iron(II) chromate [I-4m2, #119] was studied in r²SCAN+U, where its computed minimum direct energy gap equals 0.38 eV.
Within HSEsol, BaAgP [P63/mmc] is found to have a computed minimum direct energy gap of 1.18 eV, a volumetric mass density of 6.06 g/cm3 and an E_compound − E_competing phases of -80 meV atom⁻¹.